{"formula": "SnAlSc6", "sg": "P4/mmm, tetragonal", "xc": "HSE06", "density of states within about 0.4 eV of the Fermi energy [states/eV per atom]": 1.228}